HSE06 gives the F_O defect in amorphous scandium-oxygen (40 at.% Sc and 60 at.% O) (remark: this method failed its lab check; a learned potential made the glass; the carrier often lies away from the defect) a σ of ε(+1/0) − E_VBM over sites of 0.26 eV, a σ of ε(0/-1) − E_VBM over sites of 0.12 eV and a σ of ε(+1/-1) − E_VBM over sites of 0.13 eV.